Calculated properties

With HISS, we obtain for hexagonal YHBrI (P63mc) an electron band mass of 0.79 m_e.

With DFT (LDA), we obtain for a (110)-oriented monoclinic Tl4ZrTe4 surface (C2/m) (16.2-Å-thick slab) an ionization energy of 4.66 eV.

Calculations on the (100) surface of SnSi4C2Ge3 (Imm2) (3.5 Å film) with GAM (remark: doubtful: it includes the strain energy of another functional's geometry) yield a surface energy σ of 0.50 J/m^2.

With DFT (LDA), we obtain for cubic VNi7 (Fm-3m) an electronic density of states near the Fermi level (within about 0.4 eV) of 1.514 states/eV per atom, a near-EF spin polarization of -11.69 % and a maximum spin magnetic moment on a single atom of 0.381 Bohr magnetons.

With rVV10, we obtain for a freestanding sheet of orthorhombic Mo2S3Te (Pmc21) (2 layers thick) (remark: doubtful) an ionization energy of 6.04 eV.

With r2SCAN+rVV10, we obtain for a neutral Ni-on-S antisite defect (Ni_S) in rhombohedral MnNiSTe (R3m) (28-atom supercell) a mean radial shift ⟨Δr⟩ of the defect's first neighbours (negative if inward) of -0.268 angstrom and a maximum atomic displacement in the host lattice of 0.650 angstrom.

With DFT-r2SCAN, we obtain for the neutral Rb vacancy (V_Rb) in monoclinic Rb2Na3Br5 (C2/m) (30-atom simulation cell, with respect to the elemental phases) an E_form of 5.21 eV.

With DFT-r2SCAN, we obtain for the neutral Ni vacancy (V_Ni) in tetragonal NiCu4 (I4/mmm) (25-atom supercell) a mean radial shift ⟨Δr⟩ of the defect's first neighbours (negative if inward) of -0.019 angstrom and a maximum atomic displacement in the host lattice of 0.040 angstrom.

With DFT-PBEsol, we obtain for a Co atom occupying a Mn lattice site (Co_Mn) in tetragonal VCr2Mn (I4/mmm) (on 1 of 8 sublattice sites) a substitution energy of 0.56 eV.

With DFT-PBEsol, we obtain for the neutral H vacancy (V_H) (12-fold site) in gamma-gadolinium(III) hydride (24-atom supercell) a mean radial shift ⟨Δr⟩ of the defect's first neighbours (negative if inward) of 0.002 angstrom and a maximum atomic displacement in the host lattice of 0.389 angstrom.

Calculations on tetragonal Ni4Pt4Cu (I4/mmm) with EAM (force field) yield a G_VRH of 54.79 GPa, a modulus of elasticity (Hill average) of 150.8 GPa, a C11 of 296.3 GPa, a C12 of 133.0 GPa, a C13 of 180.1 GPa and a C33 of 241.0 GPa.

With DFT-HSE06, we obtain for a (101)-oriented tetragonal NiBi4 surface (P4/nbm) (9.0-Å-thick slab) a calculated energy band gap of 0.00 eV.

With PBEsol+D3, we obtain for a freestanding sheet of rhombohedral BiSbSeTe2 (R-3m) (thickness 1 layer) (remark: doubtful) an electron affinity of 4.49 eV.

Calculations on Ta3NbS8 (R3m) with r2SCAN+rVV10 (remark: doubtful: it includes the strain energy of another functional's geometry) yield an E_mix (ref. TaS2 and NbS2, both R3m) of -4.938 meV/atom.

With MACE-MPA-0 (machine-learned potential), we obtain for a neutral N vacancy (next to 3 Ti and 3 Zr) in Zr2TiRuN4 (P21/m) (32-atom cell, from the pure elements) an E_form of 2.77 eV.

Calculations on the (001) surface of Ni8ZnSi2 (Immm) (15.8 Å film) with DFT-HSE06 yield a calculated energy band gap of 0.00 eV.